First-principles data

With r2SCAN, we obtain for the N-on-O substitutional center near the interface of SiO2 with the polar basal planes of 4H-SiC (in a-SiO2 0.9 Å from interface 1, the Si-face 4H-SiC(0001)/a-SiO2 interface, site bound to 2 Si) (remark: one site in one model; shallow levels aren't counted) a stable charge with the Fermi level at the VBM of 4H-SiC of 0.00 e and a stable charge with the Fermi level at the CBM of 4H-SiC of -1 e.